Within r²SCAN+rVV10, Pd4Se (P-421c) is found to have a width of the hyperbolic range of photon energy of 0.00 eV, a chroma C* of 5, a lightness L* of 76, a redness a* of 3, a yellowness b* of 3 and a least plasma energy over polarisations of 2.33 eV.

γ-MoC (P-6m2) was studied in r²SCAN+rVV10, where its width of the hyperbolic range of photon energy equals 0.02 eV, its chroma C* equals 5, its lightness L* equals 75, its redness a* equals 1, its yellowness b* equals -5 and its least plasma energy over polarisations equals 3.79 eV.

Within DFT (r2SCAN), Y3Cu2Ga9 (Immm) is found to have a width of the hyperbolic range of photon energy of 0.00 eV, a chroma C* of 3, a lightness L* of 82, a redness a* of -1, a yellowness b* of 2.9 and a least plasma energy over polarisations of 3.63 eV.

Within r²SCAN+rVV10, Ag2Te3 (Fdd2) is found to have a width of the hyperbolic range of photon energy of 0.00 eV, a chroma C* of 3, a lightness L* of 77, a redness a* of 1, a yellowness b* of 3 and a least plasma energy over polarisations of 1.94 eV.

murchisite (Cr5S6) (P-31c) was studied in DFT (r2SCAN), where its width of the hyperbolic range of photon energy equals 0.00 eV, its chroma C* equals 2, its lightness L* equals 61, its redness a* equals 1, its yellowness b* equals 2 and its least plasma energy over polarisations equals 1.69 eV.

Within DFT (r2SCAN), Pt5TlP (P4/mmm) is found to have a width of the hyperbolic range of photon energy of 0.00 eV, a chroma C* of 2, a lightness L* of 81, a redness a* of -2, a yellowness b* of 1 and a least plasma energy over polarisations of 3.29 eV.

Ti3ZnN (Cmcm) was studied in r²SCAN+rVV10, where its width of the hyperbolic range of photon energy equals 0.00 eV, its chroma C* equals 4, its lightness L* equals 77, its redness a* equals 3, its yellowness b* equals 3 and its least plasma energy over polarisations equals 1.75 eV.

Within DFT (r2SCAN), SrPtGe (P2_13) is found to have a width of the hyperbolic range of photon energy of 0.00 eV, a chroma C* of 4, a lightness L* of 74, a redness a* of 4, a yellowness b* of -2 and a least plasma energy over polarisations of 2.73 eV.

Within r²SCAN+D4, La3Pt4 (R-3) is found to have a width of the hyperbolic range of photon energy of 0.00 eV, a chroma C* of 4, a lightness L* of 76, a redness a* of 1, a yellowness b* of 4 and a least plasma energy over polarisations of 2.09 eV.

Within r²SCAN+D4, Ti3Se2S4 (P3m1) is found to have a width of the hyperbolic range of photon energy of 0.00 eV, a chroma C* of 18, a lightness L* of 69, a redness a* of -1, a yellowness b* of 18 and a share of sunlight that a flat surface absorbs of 60 %.

Ho3Pt4Al7 (C2/m) was studied in DFT (r2SCAN), where its width of the hyperbolic range of photon energy equals 0.00 eV, its chroma C* equals 6, its lightness L* equals 82, its redness a* equals -1, its yellowness b* equals 6 and its least plasma energy over polarisations equals 2.46 eV.

Within DFT (r2SCAN), Zr2NbGe2 (P4/mbm) is found to have a width of the hyperbolic range of photon energy of 0.00 eV, a chroma C* of 3, a lightness L* of 73, a redness a* of 3, a yellowness b* of 1 and a least plasma energy over polarisations of 3.26 eV.

TmTaB4 (Pbam) was studied in DFT (r2SCAN), where its width of the hyperbolic range of photon energy equals 0.00 eV, its chroma C* equals 1, its lightness L* equals 73, its redness a* equals -1, its yellowness b* equals 1 and its least plasma energy over polarisations equals 1.68 eV.

Within DFT (r2SCAN), TaNiB (Cmcm) is found to have a width of the hyperbolic range of photon energy of 0.00 eV, a chroma C* of 1, a lightness L* of 78, a redness a* of 0.00, a yellowness b* of 1 and a least plasma energy over polarisations of 2.11 eV.

Sr3Pd2P3 (Cmcm) was studied in DFT (r2SCAN), where its width of the hyperbolic range of photon energy equals 0.67 eV, its chroma C* equals 1, its lightness L* equals 65, its redness a* equals 1, its yellowness b* equals -1 and its least plasma energy over polarisations equals 1.07 eV.

ordered In0.5Ga0.5Bi (I-42d) was studied in r²SCAN+rVV10, where its width of the hyperbolic range of photon energy equals 0.00 eV, its chroma C* equals 3, its lightness L* equals 69, its redness a* equals 3, its yellowness b* equals -1 and its share of sunlight that a flat surface absorbs equals 54 %.

Within DFT (r2SCAN), ThAuSi (P-6m2) is found to have a width of the hyperbolic range of photon energy of 0.00 eV, a chroma C* of 3, a lightness L* of 73.2, a redness a* of -2, a yellowness b* of 2 and a least plasma energy over polarisations of 3.32 eV.

Ta5W3 (P4/mmm) was studied in r²SCAN+rVV10, where its width of the hyperbolic range of photon energy equals 0.00 eV, its chroma C* equals 2, its lightness L* equals 77, its redness a* equals -1, its yellowness b* equals 2 and its least plasma energy over polarisations equals 5.65 eV.

Within DFT (r2SCAN), TiW3 (Immm) is found to have a width of the hyperbolic range of photon energy of 0.00 eV, a chroma C* of 3, a lightness L* of 80, a redness a* of 1, a yellowness b* of 3 and a least plasma energy over polarisations of 4.89 eV.

Within DFT (r2SCAN), TmMg3Au2 (P-62m) is found to have a width of the hyperbolic range of photon energy of 0.00 eV, a chroma C* of 2.7, a lightness L* of 86, a redness a* of -1, a yellowness b* of 3 and a least plasma energy over polarisations of 3.15 eV.

Within DFT (r2SCAN), YWC2 (Pnma) is found to have a width of the hyperbolic range of photon energy of 0.00 eV, a chroma C* of 3, a lightness L* of 74, a redness a* of 1, a yellowness b* of 3.2 and a least plasma energy over polarisations of 2.40 eV.

Y2Fe2Si2B (C2/m) was studied in DFT (r2SCAN), where its width of the hyperbolic range of photon energy equals 0.00 eV, its chroma C* equals 3, its lightness L* equals 74.4, its redness a* equals 1, its yellowness b* equals 3 and its least plasma energy over polarisations equals 1.31 eV.

Within DFT (r2SCAN), LaCu4GeP2 (P4/nmm) is found to have a width of the hyperbolic range of photon energy of 0.00 eV, a chroma C* of 5, a lightness L* of 75, a redness a* of -2, a yellowness b* of -5 and a least plasma energy over polarisations of 4.30 eV.

1T-titanium diselenide was studied in DFT (r2SCAN), where its width of the hyperbolic range of photon energy equals 0.09 eV, its chroma C* equals 17, its lightness L* equals 66, its redness a* equals 15, its yellowness b* equals 8 and its least plasma energy over polarisations equals 0.85 eV.